DFT results

formula & space group & case & theory & remark & surface energy γ [J/m^2] \\
\hline
Hf$_{2}$IrTa & P4/mmm & (110) surface, d$_{slab}$ = 9.2 Å & PBEsol & - & 2.09 \\
Rh3Ni & Pmmm & (110) surface, 6.5 Å film & r²SCAN & doubtful & 2.02 \\